Simulation summary

rubidium tribromide (space group Pnma, No. 62), start: HSE06; derived from G0W0 from HSE06; one-shot GW bandgap correction ΔEg on top of HSE06: 1.54 eV
barium diselenide (space group C2/c, No. 15); derived from G0W0 from HSE06; one-shot GW bandgap correction ΔEg on top of HSE06: 0.81 eV
Cs3SbS2F4 (space group P1, No. 1), start: HSE06; derived from G0W0 from HSE06; one-shot GW bandgap correction ΔEg on top of HSE06: 1.72 eV
Rb2LiVS4 (space group Fddd, No. 70); derived from G0W0 from HSE06; one-shot GW bandgap correction ΔEg on top of HSE06: 0.88 eV
bismuth pentafluoride (space group I4/m, No. 87); derived from G0W0 from HSE06; one-shot GW bandgap correction ΔEg on top of HSE06: 2.29 eV
cesium hydride (space group Pm-3m, No. 221); derived from G0W0 from HSE06; one-shot GW bandgap correction ΔEg on top of HSE06: 1.49 eV
strontium nitride fluoride (space group R-3m, No. 166), start: HSE06; derived from G0W0 from HSE06; one-shot GW bandgap correction ΔEg on top of HSE06: 0.70 eV
magnesium selenide (space group I-43m, No. 217); derived from G0W0 from HSE06; one-shot GW bandgap correction ΔEg on top of HSE06: 1.29 eV